With DFT-HSE06, we obtain for tetragonal copper gallium aluminum sulfide Cu2GaAlS4 (I-4, #82) a net magnetic moment of 0.00 μB/atom.
Calculations on tetragonal sodium zinc indium telluride NaZn2InTe4 (I-42m, #121) with HSE06+D3 yield a net magnetic moment of 0.00 μB/atom.
Calculations on tetragonal Ba24Si7O36(PO4) (I-4m2, #119) with r²SCAN0 yield a net magnetic moment of 0.00 μB/atom.
With DFT-r2SCAN, we obtain for ilmenite-type lithium metaniobate (R-3, #148) a net magnetic moment of 0.00 μB/atom.
Calculations on SrCu7O12 (Im-3) with DFT-r2SCAN yield a net magnetic moment of 0.00 μB/atom.
With r²SCAN+U+rVV10, we obtain for Ni2Mn3O8 (Pmn21) a net magnetic moment of 0.38 μB/atom.
With DFT-r2SCAN, we obtain for tetragonal LiCuIn4 intermetallic (I4/mcm, #140) a net magnetic moment of 0.00 μB/atom.
Calculations on tetragonal indium aluminum antimonide InAlSb2 (P-4m2, #115) with DFT-r2SCAN yield a net magnetic moment of 0.00 μB/atom.